V2Cd2C (space group P-3m1), (0001) surface / DFT (r2SCAN) / E_vac − E_F: 4.51 eV